Calculated properties

Formula & Space group & Theory & Density of states within about 0.4 eV of the Fermi level [states/eV per atom] \\
\hline
Cu$_3$AsS$_4$ & P$\bar{4}$3m & DFT (LDA) & 0.379 \\